First-principles data

BaHfSe₃ (Cmcm), (001) surface plane, 13.0 Å slab
functional: hybrid DFT (HSE06)
theoretical Eg (direct): 1.711 eV

Pb₄GeTe₅ (R3̄m)
functional: DFT-PBEsol
theoretical Eg (direct): 0.470 eV